DFT results

Q: What does OFR2 give for the neutral point defect V_In in monoclinic InSc₂N₃ (P2/m) (24-atom supercell) (remark: doubtful: the moment doesn't fit the electron count, so bands are partly filled on this k-mesh)?
A: The net spin moment of the cell is 2.772 μB and the largest spin moment on one atom is 0.387 μB.

Task: estimate the r2SCAN result for a neutral Ta vacancy (site 2 of 3) in Ta3WC3 (R3m) (28-atom cell).
Answer: density of states within about 0.4 eV of the Fermi level 0.346 states/eV per atom